{"compound": "Au at the Σ9 (114)[1-10] symmetric tilt grain boundary in bcc Mo", "system": "one solute atom per 0.84 nm²", "method": "r2SCAN", "remark": "only its sign was checked against measurements", "free-surface minus interface segregation energy per solute atom (Rice-Wang, negative = embrittling), with the solute at its as-cleaved surface site [eV]": -0.92, "solute-induced change in work of separation, without solute migration to a more stable surface site [J/m²]": -0.17}